First-principles data

DFT (r2SCAN) gives NbN [Fm-3m] (in shear on (001) along [110], other stresses relaxed) (remark: in r2SCAN the structure is unstable, or nearly so, even before it's strained) a small-strain shear modulus of 66 GPa.
DFT (r2SCAN) gives cubic cerium dioxide [No. 225] (fluorite-type structure, in shear on (111) along [11-2], other stresses relaxed) a small-strain shear modulus of 89 GPa.
DFT (r2SCAN) gives SiC [P63mc] (4H polytype, in shear on (0001) along [2-1-10], other stresses relaxed) a small-strain shear modulus of 173 GPa.
DFT (r2SCAN) gives cubic molybdenum [No. 229] (in shear on (123) along [-1-11], other stresses relaxed) a small-strain shear modulus of 135 GPa.